compound, space group, case, method, remark, result
hydroxylated (101) face of α-cristobalite SiO2 with 4.9 OH nm⁻² present as single silanols, -, "band of the N-N stretch of NH bonded to Hf and N (mixed with the symmetric N-C stretch of CH3 bonded to N; rock of CH3 bonded to N; one mode per cell) at the reacting site after the step O-HfCl3* + Me2NNH2 → O-HfCl2(NHNMe2)* + HCl (earlier: HfCl4 binds at O-H and loses Cl as HCl), simulation cell of 1.6 nm²", r2SCAN+rVV10, the product may have lower forms, avg. bond length (stretching bonds) 1.418 Å; Cartesian IFC between the bonded atoms in the bond direction 20.0 eV/Å²; share of the assigned vibration in the band 37 %
a-InGaZnO4 surface at a coverage of 6.9 OH/nm², -, "band of the O-H stretch of weakly hydrogen-bonded OH bonded to two Zn (the lower in wavenumber of 2 such; one mode per cell) at the reacting site before the step O-MoO2Cl* + H2O → O-MoO2(OH)* + HCl (earlier: MoO2Cl2 binds at O-H and loses Cl as HCl), simulation cell of 1.2 nm²", DFT (PBEsol), "such values missed their lab check in r2SCAN+rVV10; one small patch, and a learned potential made the glass", wave number (harmonic) 3168 cm-1
"H-terminated diamond(100)-(2×1), one H per dimer atom, after adsorption of 1.0 HF per nm²", -, "reaction HF(g) → HF(surface, split or whole), cell area 1.01 nm²", HSE06//r2SCAN+rVV10, "r2SCAN+rVV10 missed its lab check on metals; a rebuilt layer, which a real surface needn't reach", average reaction energy from zero to this coverage 1.29 eV
bixbyite Y2O3, -, "yttrium-site calcium neighboring yttrium-site hafnium, 0 charge state, on two yttrium sites, one coordinated by 6 O at 2.25 to 2.33 Å and the other by 6 O at 2.28 Å", DFT (r2SCAN), such values missed their lab check, initial-state O 1s core-level shift ΔEB with respect to the perfect crystal for the atom at 3.2 Å from the defect centre 0.32 eV; initial-state O 1s core-level shift ΔEB with respect to the perfect crystal for the atom at 3.7 Å from the defect centre 0.31 eV; O 1s binding-energy shift from the defect-free crystal in the initial-state approximation (average of 2 atoms 3.9 Å from the defect center) -0.34 eV
reaction Pt(MeCp)(CH3)3* + O* → Pt(cyclo[C(CH2)CHCHCHCH])(CH3)3* + OH* on Pt(111), -, -, RPBE//rev-vdW-DF2, -, E_act vs. separately adsorbed reactants 0.78 eV
Si, Fd-3m, "interstitial Pt at the 90° Shockley partial, Burgers vector 1/6⟨112⟩, line along ⟨110⟩, glide plane (111), core structure: glide set, with the double-period reconstruction, one defect per 15.4 Å of line", HSE06 on r2SCAN geometries, the same calculation in r2SCAN missed its lab check, "dislocation binding energy of the defect with charge 0, positive if attractive 1.22 eV"
"fluorinated (010)-oriented beta-phase Ga2O3, fluorine areal density 11.6×10¹⁴ cm⁻²", -, "ligand transfer F* + Htfac → tfac* + HF (tfac = trifluoroacetylacetonate), which hands tfac to a top Ga atom (originally bonded to 3 F and 2 O), cell area 1.37 nm²", r2SCAN+rVV10, "not checked against measurements; the surface is metastable, as it has a lower form", "adsorption energy before reaction (negative if bound) -1.81 eV; energy of the separated products relative to the separated reactants -0.72 eV; overall reaction energy for the lowest-energy surface structure found, separated reactants to separated products -0.88 eV"
Mo, Im-3m, "Al-B pair (Al on Mo's site and interstitial B), 108-site supercell, 1.96 Å apart, sharing 4 host neighbours, B beside 5 Mo", RPBE on rescaled r2SCAN geometries, "not checked against measurements; too high if a lone guest has a lower form; the interaction reaches far, so further shells and periodic images may matter", "E_bind (> 0 attractive, < 0 repulsive) 0.275 eV"
rutile GeO2, P42/mnm, "Mn on Ge's site, charge -1, spin 2, about D2h symmetry, nucleus: Ge with 6 O at 1.81 to 1.92 Å, 3.45 Å from the atom with the most spin, mean of 4 alike", r2SCAN on HSE06 geometries, the isotropic part lacks core polarization, ⁷³Ge isotropic HF parameter a -4.16 MHz; ⁷³Ge anisotropic hf coupling A_aniso (A∥ = A_iso + 2A_aniso) -0.10 MHz
reactant complex of the gas-phase abstraction Sc(Me-amd)3 + H → Sc(CH3NC(CH3)NCH2)(Me-amd)2 + H2, -, "doublet; Me-amd: N,N'-dimethylacetamidinate", ωB97X-D3(BJ), -, C–H distance (bond broken in the reaction) 1.11 Å; Mayer bond order of the reaction's scissile C–H bond 0.93; H–H distance (bond formed in the reaction) 2.79 Å; Mayer bond index for the H-H bond formed by the reaction 0.00
Ir(cod)Cp adsorbed on Ir(111) precovered with 5.6 CO per nm², -, "1.61 nm² cell, cod: 1,5-cyclooctadiene", rev-vdW-DF2, this method missed its lab check on clean surfaces, formation energy (against Ir(cod)Cp(g)) -1.13 eV; adsorption energy relative to that on the clean surface (positive = destabilized) 0.09 eV
polar orthorhombic (Pca21) Hf0.25Zr0.75O2 with Ca on 6.25% of the cation sites and compensating vacancies on 3.12% of the O sites, -, "stress-free, one quasi-random Zr23Hf7Ca2O62 cell, uniform polarization reversal with the polar and spacer layers swapping roles", r2SCAN+rVV10, not checked against measurements, "energy barrier to polarisation reversal, ΔEb 47.7 meV per formula unit; E_reversed − E_initial (dopants fixed in place) 41.5 meV per formula unit; spontaneous polarisation along c, taken as half the switched charge 43.8 μC cm⁻²"
non-crystalline Ga-Zn oxide of metal composition Ga:Zn = 5:1, -, "O atom (bonded to 3 Ga at 1.89 to 1.92 Å) (the higher in coupling of 2 such), melt-quench model no. 5, without defects", LAK on r2SCAN geometries, such values missed their lab check; a learned potential made the glass, nuclear quadrupole coupling constant C_Q of ¹⁷O 5.78 MHz
non-crystalline Ga-Zn oxide of metal composition Ga:Zn = 2:1, -, "Ga atom (bonded to 4 O; 3.68 Å from the defect) at an O vacancy holding one H (charge +1; as H on metal; the missing O was bonded to 2 Ga and 1 Zn; nearest metals Ga at 1.7 Å, Zn at 3.0 Å, Ga at 3.0 Å, Ga at 3.2 Å and Ga at 3.5 Å)", HSE06 on r2SCAN geometries, such values missed their lab check; a learned potential made the glass; includes a lasting rearrangement of the glass, ⁷¹Ga quadrupole coupling constant (C_Q) -16.3 MHz
"α-Al2O3 (0001) (hydroxylated, bridging OH: 15.3 nm⁻²)", -, "C atom (in a molecule with no bond to the surface; bonded to 3 H and Si; one of 3 alike) of intact adsorbed SiMe3(NMe2), θ = 0.73 nm⁻²", r2SCAN+rVV10, -, bond length d(C-H) 1.09 Å; bond length d(C-Si) 1.87 Å; z coordinate relative to the highest non-hydrogen atom of the slab without adsorbate 3.1 Å
polar orthorhombic (Pca21) Hf0.5Zr0.5O2 with La on 3.12% of the cation sites and P on 3.12% of the cation sites, -, "zero stress, single Hf15Zr15LaPO64 SQS, single domain, axis 1 ∥ long axis, axis 3 ∥ P (fluorite reference)", DFT (LDA), not checked against measurements, "piezoelectric modulus d33 -2.7 pm/V; piezoelectric modulus d31 -1.6 pm/V; piezoelectric modulus d32 -1.9 pm/V; piezoelectric modulus d15 -0.7 pm/V; piezoelectric modulus d24 9.3 pm/V; effective d33,f of a film clamped by its substrate, along c -4.06 pm/V"
"GaN(0001) with three OH and one H2O per four outermost Ga atoms, one on each", -, "C atom (in C2H5Zn; bonded to 2 H, C and Zn) of the adsorbed product of the step O-H* + ZnEt2 → O-ZnEt* + C2H6, θ = 0.95 nm⁻²", r2SCAN ΔSCF on r2SCAN+rVV10 geometries, "its lab check passed, but had no case like this; the slab has an unscreened polarization field; the surface is metastable, as it has a lower form; the slab's own field lowers the top's lines by roughly 0.2 eV against the substrate's; the product may have lower forms", binding energy Eb of the carbon 1s level with respect to the vacuum level of the surface without adsorbates (calibrated to one measured line) 287.99 eV
2H-MoTe2, P63/mmc, "interstitial Fe, in the growth that favours it most, with chemical potentials relative to the elements of 0 eV for Fe", r2SCAN+rVV10 with HSE06 band edges, a lower state may be missing; not checked against measurements, formation energy in the +2 charge state with the Fermi level at the valence band maximum 1.22 eV; formation energy in the +1 charge state with the Fermi level at the valence band maximum 0.76 eV; formation energy in the 0 charge state with the Fermi level at the valence band maximum 1.39 eV; formation energy in the -1 charge state with the Fermi level at the valence band maximum 2.55 eV; formation energy ΔEf with the Fermi level at the center of the bandgap 1.35 eV
ferroelectric LiNbO3, R3c, lithium-site erbium, r2SCAN with HSE06 band edges + a polaron self-interaction correction, -, "zero-phonon line energy E_ZPL for capture of a hole by the defect with charge +1 4.41 eV; reorganization energy for hole capture by the q = +1 defect 0.67 eV; mean phonon energy ħω for hole capture at q = +1 87 meV; Huang–Rhys factor S (lower bound, hole capture, q = +1) 7.7; classical hole capture barrier (q = +1) 5.22 eV; PL FWHM (300 K, hole capture, initial charge +1) 0.59 eV"
luzonite Ga3AlAs4, P-43m, "interstitial Si, an ordered alloy", DD-RSH-CAM, a charge may not be stable; a lower state may be missing; this method missed its lab check, (2-/0) defect level above the top of the valence band 1.67 eV; (2-/0) defect level below the bottom of the conduction band 0.22 eV
regular Al-O bond near the interface of Al2O3-covered In0.5Ga0.5As(001) (As-terminated), -, "1.0 Å into the amorphous Al2O3 from interface 1, the upper As-terminated (001) face of In0.5Ga0.5As against Al2O3, total charge 0, reaction: Al-O + NH3 → Al-NH2 + H-O", r2SCAN+rVV10, one path at one site in one model; the bonds that change differ from those named; an end point may not be fully relaxed; the products have a lower arrangement; not checked against measurements, energy of the reaction-path end point relative to the neutral site and NH3 at infinite separation 1.58 eV
Al(N(CH3)2)2(CH3) adsorbed on Al-terminated γ-TiAl(110), -, -, detailed balance with unit sticking on optB88-vdW//rev-vdW-DF2, the same calculation in rev-vdW-DF2 missed its lab check on binding energies, common logarithm of the desorption rate coefficient k_des in s⁻¹ at 300 °C -2.6; common logarithm of the desorption rate coefficient k_des in s⁻¹ at 400 °C 0.8
a-SrTiO3, -, "reaction Ti-O + H2 → Ti-H + H-O of one molecule with one Ti-O bond, at one 1.8 Å bond picked as typical, with the attacked Ti bonded to 4 O, and the leaving O to 1 Ti and 4 Sr at angles of 83°, 86°, 106° and 120° to the bond", r2SCAN on r2SCAN+rVV10 geometries, "barely checked against measurements; a learned potential made the glass; other bonds change too; probably about 0.2 eV too low, to judge by coupled cluster on molecules; the search is unsure in glasses with a metal; reducing the cations instead may be far more favourable; the attacked bond doesn't fully break", transition state energy ETS (referenced to the free gas and pristine glass) 1.89 eV; barrier height from the molecule's lowest-energy configuration adjacent to the bond 1.92 eV
gas-phase dissociative ionization e⁻ + Sn(tBu)(NMe2) → Sn(tBu) + NMe2⁺ (rearranged) + 2 e⁻, -, -, r2SCAN-D4//ωB97X-D3(BJ), not checked against measurements, thermodynamic energy threshold E_thr at 0 K 8.49 eV
Mo(110)–monoclinic HfO2(010)–Mo(110) junction with O added at an areal density of 5.6 nm⁻², -, O atom (bonded to 3 Hf at 2.04 to 2.13 Å; 2.6 Å from the defect's centre; 3.8 Å into the monoclinic HfO2(010) from the electrode's outer plane) at interstitial H (1.6 Å into the monoclinic HfO2(010) from the electrode's outer plane) in a stack, r2SCAN ΔSCF, atoms' shifts narrowly missed their lab check; one small model of the interface; the shift's zero is unsure by a few tenths of an eV, O 1s core-level shift relative to the mean binding energy 3 to 5.5 Å from the metal in defect-free monoclinic HfO2(010) -0.42 eV
transition state for N diffusion into Si/Ti-terminated Ti5Si3(0001), -, "θ_N = 2.1 atoms/nm², between the lowest energy minima in the depth ranges 0–2.15 Å and 2.15–4.3 Å", rev-vdW-DF2, -, lower transverse-mode frequency of nitrogen in the rigid-lattice approximation 394 cm-1; higher frequency of the two N modes orthogonal to the reaction coordinate in a rigid host 708 cm-1
4H-SiC, -, "carbon-site chromium, 1 × 10²⁰ cm⁻³ neutral defects at C k sites of the 4H polytype, 2 unpaired electrons each, off-site Cr after relaxation (similar to a vacancy–interstitial pair), isotropic average", r2SCAN + T-matrix and Boltzmann transport, this method missed its lab check; leaves out scattering by the defect's spin or reorientation, phonon thermal conductivity at 300 K with mean free paths limited to 20 nm by boundary scattering 21.1 W/(m·K); phonon thermal conductivity at 300 K with mean free paths limited to 100 nm by boundary scattering 39.4 W/(m·K); phonon thermal conductivity at 300 K with mean free paths limited to 1000 nm by boundary scattering 68.9 W/(m·K)
0.8 O per nm² adsorbed on Ge(100)-(2×1) with both atoms of every dimer singly capped by Cl, -, "reaction 1/2 O2(g) → O(surface), cell area 1.28 nm²", HSE06//r2SCAN+rVV10, "r2SCAN+rVV10 missed its lab check on metals; a rebuilt layer, which a real surface needn't reach", average reaction energy from zero to this coverage -2.33 eV
gas-phase dissociative ionization e⁻ + Hf(OMe)4(thf) → Hf(OMe)3(thf)⁺ + OCH3 + 2 e⁻, -, thf: tetrahydrofuran, ωB97M-V//ωB97X-D3(BJ), not checked against measurements, thermodynamic energy threshold E_thr at 0 K 8.96 eV
bare Cu(100), -, "surface Cu atom (bonded to H and 8 Cu, and to Cl of the adsorbate; 0.1 Å above the adsorbate-free surface's top heavy atom) beside reacted HCl (split into Cl (on Cu) and H (on Cu)), coverage 0.99 per nm²", RPBE ΔSCF on r2SCAN+rVV10 geometries, other products may be lower, "EB(Cu 2p3/2) (EF = 0, calibrated to one experimental line) 932.68 eV; Cu 2p3/2 binding energy shift relative to the substrate peak -0.13 eV"
"wz-ZnO(10-10) surface, modified from bare by replacing O with 2 F (0.7 nm⁻²)", -, "recoil ejection of ZnF from the surface, kick away from the surface along its normal, on ZnF as a whole incl. bridging ligands, 2 Zn-O, 1 Zn-F and 1 F-Zn anchoring bonds, Zn 1.36 Å below the topmost atom, 1.34 nm² cell, 0 K", DFT (r2SCAN), -, "avg. Bader charge (bonded F neighbors, pre-kick) -0.78 e; avg. Bader charge (bonded O neighbors, pre-kick) -1.26 e; avg. Bader charge (bonded Zn neighbors, pre-kick) 1.32 e"
"a-Si2N2O (1.7 NH2 nm⁻², 3.4 OH nm⁻², 3.4 NH nm⁻²)", -, "etch step (*NH)(*O)SiF2 + HCl(g) → (*NH)SiClF2 + *OH (HCl breaking the Si-O back bond; once the site has reacted with 1 HF), Si site (starting bonds F 1.58, F 1.60, O 1.62, N 1.68 Å) whose 1.62 Å bond is broken, cell area 1.18 nm²", RPBE//r2SCAN+rVV10, "not checked against measurements; one patch of a glass that a learned potential made; one site of one small amorphous model; the surface is metastable, as it has a lower form", reaction energy ΔE at the best site identified (product minus isolated reactants) -0.29 eV